LDA gives Cs3SO4F in No. 215 (remark: without LO-TO splitting) a highest Γ-point phonon frequency of 1055 cm⁻¹.